Simulation summary

Formula  Space group  System  Theory  Remark  Smallest-magnitude principal value of the HFC tensor A(¹³⁹La) [MHz]  ¹³⁹La A-tensor principal component (intermediate in magnitude) [MHz]  Largest-magnitude principal value of the HFC tensor A(¹³⁹La) [MHz]
hexagonal La₂O₃  P3̄m1, trigonal  F_{O}-v_{O} associate, charge -3, spin 1, on the O site with 6 La at a mean 2.73 Å and the O site with 4 La at a mean 2.39 Å, about C1 symmetry, nucleus: La with 6 O at 2.41 to 3.16 Å, 3.75 Å from the atom with the most spin  HSE06 hybrid DFT  hardly checked against measurements for such a metal; the ground state is unsure; the orbital term is left out, and may be large; the isotropic part lacks core polarization  32.0  42.9  54.2